HSE06 gives KRhSe2 [R3m] (+1.5% isotropic strain within the (0001) plane) an out-of-plane strain normal to (0001) of -1.141 %.